* Hg2Mo2O7 (P-1), point defect W_Mo (site 1 of 2), 1 in 8: HSE06 hybrid DFT theoretical widest band gap in the vicinity of the Fermi level 3.026 eV, theoretical gap between the highest occupied and lowest unoccupied levels 3.026 eV
* Cs2Tl3Br5 (C2/m): HSE06 hybrid DFT theoretical widest band gap in the vicinity of the Fermi level 3.710 eV, theoretical gap between the highest occupied and lowest unoccupied levels 3.710 eV
* G-phase MnAl12, point defect Li_Mn, 1 in 4: r2SCAN-L N(E) within ~0.4 eV of EF 0.354 states/eV per atom
* ordered Mg0.2Hg0.8S0.8Te0.2 (I-4m2): DFT (PBEsol) atomic volume 26.5 Å³/atom